Within harmonic transition-state theory on r2SCAN+rVV10//rev-vdW-DF2, the reaction Ir(hfac)(CO)2* + O* → Ir(CF3C(O)CC(CF3)O)(CO)2* + OH* on Ir(211) precovered with 5.5 O per nm² (1.82 nm² cell, hfac: hexafluoroacetylacetonate) (remark: the same calculation in rev-vdW-DF2 missed its lab check on clean surfaces' barriers; the layer rearranges into a higher form than its reference, and a lower one may exist; the search may have missed a lower arrangement of the layer; may be too fast, as any rise to the separated fragments isn't counted) is found to have a log10 of the forward reaction rate per site in s⁻¹ at unit coverages and 200 °C of 2.4, a log10 of the forward reaction rate per site in s⁻¹ at unit coverages and 300 °C of 4.3 and a log10 of the forward reaction rate per site in s⁻¹ at unit coverages and 400 °C of 5.7.